OFR2 gives PtRhSb2 (space group Pmma, No. 51) a mass per unit volume of 11.41 g cm⁻³ and a Fermi-level density of states of 0.47 per eV per atom.